ThSe (100) [Fm-3m] covered by CuAl (11-2) [C2/m] by r²SCAN+rVV10 -> ideal work of separation 1.53 J m-2, shortest nearest-neighbor distance across the interface 2.43 angstrom, contact potential difference V_CPD 1.66 eV
LiBr (100) [Fm-3m] covered by Cu2CdSnS4 (001) [I-42m] by r²SCAN+rVV10 -> ideal work of separation 0.422 J m-2, shortest nearest-neighbor distance across the interface 2.71 angstrom, interface dipole potential step ΔV 0.279 eV
ZnAl2S4 (110) [Fd-3m] covered by ZrO2 (100) [P4_2/nmc], lattice match 2 by r²SCAN+rVV10 -> ideal work of separation 0.876 J m-2, shortest nearest-neighbor distance across the interface 1.71 angstrom, interface dipole potential step ΔV -1.63 eV
TiSi2 (001) [Cmcm] covered by Zr2InN (0001) [P6_3/mmc] by r²SCAN+rVV10 -> ideal work of separation 4.12 J m-2, shortest nearest-neighbor distance across the interface 2.65 angstrom, contact potential difference V_CPD 0.00201 eV
Si (100) [Fd-3m] covered by InGaP2 (112) [P-4m2] [zincblende (110)], lattice match 4 by r²SCAN+rVV10 -> ideal work of separation 1.69 J m-2, shortest nearest-neighbor distance across the interface 2.28 angstrom, interface dipole potential step ΔV -0.210 eV
Y6WO12 (11-20) [R-3] covered by NaI (100) [Fm-3m] by r²SCAN+rVV10 -> ideal work of separation 0.693 J m-2, shortest nearest-neighbor distance across the interface 2.30 angstrom, interface dipole potential step ΔV 1.48 eV
NbPd3 (001) [I4/mmm] covered by Ni3S2 (10-11) [R32], lattice match 3 by r²SCAN+rVV10 -> ideal work of separation 3.06 J m-2, shortest nearest-neighbor distance across the interface 2.33 angstrom, contact potential difference V_CPD -0.0272 eV
MgSb2O6 (001) [P4_2/mnm] covered by TiB2 (10-12) [P6/mmm] by r²SCAN+rVV10 (remark: this method failed a lab check: work of separation) -> ideal work of separation 4.64 J m-2
Al (100) [Fm-3m] covered by Cu6Sn5 (110) [C2/c] by r²SCAN+rVV10 -> ideal work of separation 2.11 J m-2, shortest nearest-neighbor distance across the interface 2.46 angstrom, contact potential difference V_CPD 0.133 eV
CoSi2 (111) [Fm-3m] covered by In (101) [I4/mmm] by r²SCAN+rVV10 -> ideal work of separation 1.76 J m-2, shortest nearest-neighbor distance across the interface 2.60 angstrom, contact potential difference V_CPD -1.25 eV
TiPtSn (110) [F-43m] covered by HfS3 (001) [P2_1/m] by r²SCAN+rVV10 -> ideal work of separation 1.24 J m-2, shortest nearest-neighbor distance across the interface 2.46 angstrom, interface dipole potential step ΔV 0.665 eV
Fm-3m Ag(111) on Pm-3m Pd3Sn(111) by r²SCAN+rVV10 -> ideal work of separation 2.58 J m-2, shortest nearest-neighbor distance across the interface 2.84 angstrom, contact potential difference V_CPD -0.118 eV
BaZnO2 (0001) [P3_121] covered by RbO (011) [Immm], lattice match 3 by r²SCAN+rVV10 -> ideal work of separation 0.694 J m-2, shortest nearest-neighbor distance across the interface 1.89 angstrom, interface dipole potential step ΔV -1.92 eV
RuS2 (100) [Pa-3] covered by Sr3Sn2O7 (100) [Cmcm] by r²SCAN+rVV10 -> ideal work of separation 0.844 J m-2, shortest nearest-neighbor distance across the interface 2.85 angstrom, interface dipole potential step ΔV -1.73 eV
NdGaO3 (100) [Pnma] covered by LuMg (110) [Pm-3m] by r²SCAN+rVV10 (remark: this method failed a lab check: work of separation) -> ideal work of separation 2.78 J m-2
HfO2 (111) [Fm-3m] covered by Cu2SnTe3 (101) [Imm2] by r²SCAN+rVV10 (remark: this method failed a lab check: work of separation) -> ideal work of separation 0.557 J m-2